Simulation summary

crystal, space group, functional, volumetric mass density [g/cm3], energy relative to competing phases [meV per atom], atomisation energy per atom [eV per atom]
rubidium bisulfide (RbSH), P2₁/m, r2SCAN+rVV10, 2.56, 13, 3.00
Ag2CdSnTe4, I-42m, r2SCAN+rVV10, 5.97, 26, 2.87